Calculated properties

formula, symmetry, theory, formation energy per atom [eV atom⁻¹]
Tl2HgSnTe4, I-42m, r2SCAN+rVV10, -0.29